PBEsol+D3(BJ) run on Ca2Au2Pb (P4/mbm), (100) surface plane, 7.9 Å thick film finished: vacuum work function = 3.23 eV
LDA run on 4H-ZnS (P63mc), Al substituting for Zn (site 1 of 2), 1 in 16 (remark: doubtful) finished: total magnetic moment per cell = 0.000 μ_B, largest atomic spin magnetic moment = 0.000 μ_B
PET-OMAD-S (machine-learned potential) run on L12 scandium trialuminide (Pm-3m), neutral interstitial N, supercell of 32 atoms, under scandium-rich conditions finished: energy of formation = -0.99 eV
vdW-DF2 run on TaNbN2 (P-6m2) finished: DOS within ~0.4 eV of E_F = 0.093 states/eV per atom
PBEsol run on BaIr2P2 (I4/mmm), As-on-P substitution, dopant: As, 10% finished: DOS within ~0.4 eV of E_F = 0.459 states/eV per atom
PBE run on HfGeO4 (Cmmm), (100) surface, 13.1 Å film finished: calculated minimum direct band gap = 1.016 eV
r2SCAN run on titanium(II) hydride, (101) slab, thickness ~8 Å, Cl replacing the outermost H atoms finished: DOS within ~0.2 eV of E_F = 0.369 states/eV per atom
PBE run on MgPtO2 (R-3m), (11-20) surface plane, 4.5 Å thick film finished: surface energy σ = 0.92 J m⁻²
HSE06@PBE run on MgBe3O4 (Cm), (010) surface plane, 5.7 Å thick film finished: calculated minimum direct band gap = 5.748 eV
vdW-DF2 run on vanadium(IV) oxide, (100) slab, ca. 11 Å thick finished: vacuum work function = 5.97 eV
PBEsol run on Ga5P2As3 (Imm2) finished: compression modulus = 75 GPa
PBEsol run on Zr3Ge3N8 (C2), neutral Ge vacancy (site 2 of 2), 28 atoms per supercell, pure elements as reference (remark: doubtful: it includes the strain energy of another functional's geometry) finished: energy of formation = 4.81 eV
PBEsol run on MgZnHfSnO6 (R3) finished: low-frequency dielectric constant = 17.0
PBEsol run on β-trisilicon tetranitride (P6_3/m), neutral interstitial O, 28 atoms per supercell finished: maximum host-atom displacement = 0.306 Å
vdW-DF-cx run on α-tin(II) oxide (remark: doubtful: the gap is so narrow that the bands may be crossed or inverted) finished: calculated minimum direct band gap = 1.836 eV; vs measured: smallest direct gap = 2.5 eV
PW91 run on Ag2CuSn (P2_1/m) (remark: doubtful: it includes the strain energy of another functional's geometry) finished: enthalpy of formation = 0.05 eV atom⁻¹